First-principles data

[PBE] ordered Ge0.5Sn0.25Si0.25O2 [No. 6] (remark: doubtful: it includes the strain energy of another functional's geometry): energy of mixing from GeSiO4 and GeSnO4 in the Pmn21 structure = 39.68 meV/atom